First-principles data

Crystal & Theory & High-frequency edge of the phonon DOS [cm^-1] & Frequency of the highest longitudinal optical (LO) mode at the Γ point [cm^-1] & Mean phonon frequency [cm^-1] & Debye temperature Θ$_D$ based on the mean phonon frequency ⟨ω⟩ [K] & Maximum phonon gap [cm^-1] & Zero-point energy [meV atom⁻¹] \\
\hline
orthorhombic SrH$_2$ & r²SCAN & 1118 & 1118 & 575 & 1102 & 375 & 106.8 \\